{"formula": "tetragonal Hf5Sc18LaN24", "sg": "I4/mmm", "xc": "r2SCAN meta-GGA", "mass density [g/cc]": 6.44, "energy relative to the most stable decomposition products [meV atom⁻¹]": 47, "cohesion energy [eV atom⁻¹]": 6.76, "total DOS at the Fermi energy [per eV per atom]": 0.13}
{"formula": "Bi6VO12", "sg": "R-3", "xc": "r2SCAN meta-GGA", "mass density [g/cc]": 8.90, "energy relative to the most stable decomposition products [meV atom⁻¹]": 103, "cohesion energy [eV atom⁻¹]": 4.19, "total DOS at the Fermi energy [per eV per atom]": 0.43}
{"formula": "trigonal Si6B15N14", "sg": "P-3", "xc": "r2SCAN meta-GGA", "mass density [g/cc]": 2.02, "energy relative to the most stable decomposition products [meV atom⁻¹]": 96, "cohesion energy [eV atom⁻¹]": 6.38}
{"formula": "trigonal In4MgTe4", "sg": "P-3m1", "xc": "r2SCAN+rVV10", "mass density [g/cc]": 6.31, "energy relative to the most stable decomposition products [meV atom⁻¹]": 41, "cohesion energy [eV atom⁻¹]": 2.97, "total DOS at the Fermi energy [per eV per atom]": 0.35}
{"formula": "triclinic Hg6EuP16Se", "sg": "P1", "xc": "r2SCAN+rVV10", "mass density [g/cc]": 6.13, "energy relative to the most stable decomposition products [meV atom⁻¹]": 107, "cohesion energy [eV atom⁻¹]": 2.85}
{"formula": "orthorhombic MoSnO4", "sg": "Pnma", "xc": "r2SCAN meta-GGA", "mass density [g/cc]": 4.06, "cohesion energy [eV atom⁻¹]": 5.23}
{"formula": "trigonal V16SnS24", "sg": "P-31m", "xc": "r2SCAN meta-GGA", "mass density [g/cc]": 4.12, "energy relative to the most stable decomposition products [meV atom⁻¹]": 77, "cohesion energy [eV atom⁻¹]": 4.78, "total DOS at the Fermi energy [per eV per atom]": 0.20}
{"formula": "monoclinic Mo3Eu2O12", "xc": "r2SCAN+U", "mass density [g/cc]": 5.52, "energy relative to the most stable decomposition products [meV atom⁻¹]": -23}
{"formula": "rhombohedral HfMnO3", "sg": "R-3", "xc": "r2SCAN meta-GGA", "mass density [g/cc]": 7.72, "energy relative to the most stable decomposition products [meV atom⁻¹]": 54, "cohesion energy [eV atom⁻¹]": 6.61}
{"formula": "Ti6PdAu", "sg": "P4/mmm", "xc": "r2SCAN meta-GGA", "mass density [g/cc]": 7.40, "energy relative to the most stable decomposition products [meV atom⁻¹]": 92, "cohesion energy [eV atom⁻¹]": 4.73, "total DOS at the Fermi energy [per eV per atom]": 0.89}
{"formula": "monoclinic W3Mg4O14", "sg": "C2/c", "xc": "r2SCAN+U", "mass density [g/cc]": 6.19, "energy relative to the most stable decomposition products [meV atom⁻¹]": 102}
{"formula": "hexagonal Bi2PdBa6", "sg": "P-62m", "xc": "r2SCAN+rVV10", "mass density [g/cc]": 6.06, "energy relative to the most stable decomposition products [meV atom⁻¹]": 86, "cohesion energy [eV atom⁻¹]": 3.28, "total DOS at the Fermi energy [per eV per atom]": 0.87}
{"formula": "trigonal Hg2Ti4C3", "sg": "P-3m1", "xc": "r2SCAN meta-GGA", "mass density [g/cc]": 8.65, "energy relative to the most stable decomposition products [meV atom⁻¹]": -6, "cohesion energy [eV atom⁻¹]": 5.49, "total DOS at the Fermi energy [per eV per atom]": 0.24}
{"formula": "rhombohedral Pt2Ti4C3", "sg": "R-3m", "xc": "r2SCAN meta-GGA", "mass density [g/cc]": 9.42, "cohesion energy [eV atom⁻¹]": 6.79, "total DOS at the Fermi energy [per eV per atom]": 0.338}
{"formula": "HfZr3N4", "sg": "Pm-3m", "xc": "r2SCAN meta-GGA", "mass density [g/cc]": 8.84, "energy relative to the most stable decomposition products [meV atom⁻¹]": 40, "cohesion energy [eV atom⁻¹]": 7.24, "total DOS at the Fermi energy [per eV per atom]": 0.32}
{"formula": "tetragonal FeHf2H2", "sg": "I4/mmm", "xc": "r2SCAN meta-GGA", "mass density [g/cc]": 12.12, "energy relative to the most stable decomposition products [meV atom⁻¹]": 52, "total DOS at the Fermi energy [per eV per atom]": 0.13}
{"formula": "orthorhombic Ti2HoNaO6", "sg": "Pmn2_1", "xc": "r2SCAN meta-GGA", "mass density [g/cc]": 5.79, "energy relative to the most stable decomposition products [meV atom⁻¹]": 27}
{"formula": "trigonal Au7Pd3", "sg": "P3", "xc": "r2SCAN meta-GGA", "mass density [g/cc]": 16.84, "energy relative to the most stable decomposition products [meV atom⁻¹]": 27, "cohesion energy [eV atom⁻¹]": 3.70, "total DOS at the Fermi energy [per eV per atom]": 0.26}
{"formula": "monoclinic AlNi3Cr8", "sg": "C2/m", "xc": "r2SCAN meta-GGA", "mass density [g/cc]": 6.94, "energy relative to the most stable decomposition products [meV atom⁻¹]": 88, "cohesion energy [eV atom⁻¹]": 3.84, "total DOS at the Fermi energy [per eV per atom]": 0.44}
{"formula": "orthorhombic PbO2", "sg": "Pbca", "xc": "r2SCAN meta-GGA", "mass density [g/cc]": 9.01, "energy relative to the most stable decomposition products [meV atom⁻¹]": 51, "cohesion energy [eV atom⁻¹]": 3.75, "experiment": "PbO2 (P42/mnm): density = 9.38 g/cm³ (given as specific gravity), cohesive energy = 3.34 eV per atom (heats of formation)"}
{"formula": "BiAlO3", "sg": "R-3", "xc": "r2SCAN+rVV10", "mass density [g/cc]": 6.70, "energy relative to the most stable decomposition products [meV atom⁻¹]": 63, "cohesion energy [eV atom⁻¹]": 5.26, "experiment": "BiAlO3 (perovskite, R3c): density = 8.201 g/cm³ (from unit-cell volume)"}
{"formula": "tetragonal BaB2S", "sg": "P4/mmm", "xc": "r2SCAN+rVV10", "mass density [g/cc]": 4.25, "energy relative to the most stable decomposition products [meV atom⁻¹]": 19, "cohesion energy [eV atom⁻¹]": 5.72}
{"formula": "orthorhombic Ga16Ir15", "sg": "Cmmm", "xc": "r2SCAN meta-GGA", "mass density [g/cc]": 15.19, "energy relative to the most stable decomposition products [meV atom⁻¹]": -2, "cohesion energy [eV atom⁻¹]": 5.36, "total DOS at the Fermi energy [per eV per atom]": 0.20}
{"formula": "Al23B50", "sg": "P-1", "xc": "r2SCAN meta-GGA", "mass density [g/cc]": 3.09, "energy relative to the most stable decomposition products [meV atom⁻¹]": -21, "cohesion energy [eV atom⁻¹]": 5.44, "total DOS at the Fermi energy [per eV per atom]": 0.09}
{"formula": "tetragonal ReV2", "sg": "I4/mmm", "xc": "DFT-LDA", "mass density [g/cc]": 12.27, "energy relative to the most stable decomposition products [meV atom⁻¹]": -12, "total DOS at the Fermi energy [per eV per atom]": 0.41}
{"formula": "gamma-MoNa2O4", "xc": "r2SCAN meta-GGA", "mass density [g/cc]": 3.27, "energy relative to the most stable decomposition products [meV atom⁻¹]": 37, "cohesion energy [eV atom⁻¹]": 4.94, "experiment": "MoNa2O4 (cubic, H1_1 type, Fd-3m): density = 3.6 g/cm³"}
{"formula": "MgAl2Te3Se", "sg": "Aem2", "xc": "r2SCAN+rVV10", "mass density [g/cc]": 4.22, "energy relative to the most stable decomposition products [meV atom⁻¹]": 49, "cohesion energy [eV atom⁻¹]": 3.54}
{"formula": "ScFeSi", "sg": "Pnma", "xc": "r2SCAN meta-GGA", "mass density [g/cc]": 4.64, "cohesion energy [eV atom⁻¹]": 5.06, "total DOS at the Fermi energy [per eV per atom]": 0.409}
{"formula": "monoclinic Pt9MnK2Si5", "sg": "C2", "xc": "DFT (PBEsol)", "mass density [g/cc]": 10.80, "energy relative to the most stable decomposition products [meV atom⁻¹]": 91, "total DOS at the Fermi energy [per eV per atom]": 0.26}
{"formula": "Os2ZrSi", "sg": "Fm-3m", "xc": "r2SCAN meta-GGA", "mass density [g/cc]": 13.79, "energy relative to the most stable decomposition products [meV atom⁻¹]": 236, "cohesion energy [eV atom⁻¹]": 7.10}
{"formula": "Ca2Pd5O12", "sg": "P-1", "xc": "r2SCAN meta-GGA", "mass density [g/cc]": 5.37, "energy relative to the most stable decomposition products [meV atom⁻¹]": 54, "cohesion energy [eV atom⁻¹]": 4.17}
{"formula": "hexagonal AlInO3", "sg": "P6_3/mmc", "xc": "r2SCAN meta-GGA", "mass density [g/cc]": 5.80, "energy relative to the most stable decomposition products [meV atom⁻¹]": 32, "cohesion energy [eV atom⁻¹]": 5.45}